compound  space group  system  method  calculated minimum direct band gap [eV]
WCu2S2Se2  P2  +4.5% uniaxial strain along [010], other dimensions held  B3LYP  2.751